Compound & Space group & System & Functional & Remark & Result & experimental value \\
\hline
Mn$_3$AlC & Pm$\bar{3}$m, #221 & - & r2SCAN meta-GGA & - & total magnetic moment per atom 1.85 μ_B/atom & saturation moment per atom 0.75 μB (cubic perovskite) \\
Ge2ZrTiO6 & R3m & - & DFT-LDA & doubtful: it includes the strain energy of another functional's geometry & enthalpy of formation -2.63 eV atom⁻¹ & - \\
Ga3AlAs4 & P-4m2 & +2% biaxial strain in the (001) plane, other dimensions held & GFN1-xTB (tight binding) & - & lowest optical phonon frequency at Γ (imaginary shown as negative) 56.36 cm^-1 & - \\
B2 CsBr & - & (110)-plane biaxial strain: +2.4% & GGA-PBE & - & atomic volume 43.6 Å3/atom & - \\